LaRh3PtB (P6/mmm)
functional: r2SCAN
real part ε1 of the complex permittivity for 633 nm light: 2.5
imaginary permittivity ε″ at 633 nm: 24